Simulation summary

Within DFT (r2SCAN), GeRb2Se4Zn (I-42m, no. 121) (under biaxial strain of -2% in the (100) plane) is found to have an energy relative to the unstrained cell of 4.842 meV/atom and a mean in-plane stress, positive in tension of -1.402 GPa.
ordered Rb0.75K0.25I (Cmmm, no. 65) (under biaxial strain of -3% in the (001) plane) was studied in SCAN+rVV10, where its energy relative to the unstrained cell equals 6.715 meV/atom and its mean in-plane stress, positive in tension equals -0.784 GPa.
Al3P2As (P3m1) (+1.5% uniaxial strain along [1-100]) was studied in WC, where its energy relative to the unstrained cell equals 1.724 meV/atom and its uniaxial stress, positive in tension equals 1.753 GPa.
NaCl-type SeSn (-4.5% uniaxial deformation along [111], cell otherwise fixed) was studied in DFT (PBEsol), where its energy relative to the unstrained cell equals 14.75 meV/atom and its uniaxial stress, positive in tension equals -3.851 GPa.